First-principles data

At the PBEsol+D3 level, Cd$_{4}$HgSeTe$_{4}$ (I$\bar{4}$) shows a volume of 32.2 Å³/atom.

According to DFT-HSE06, a neutral Ba-site vacancy (VBa) in BaPd$_{2}$Al$_{5}$ (Immm) (32-site supercell, all Δμ = 0 relative to the elemental phases) (remark: doubtful: it includes the strain energy of another functional's geometry) has a formation energy of 3.78 eV.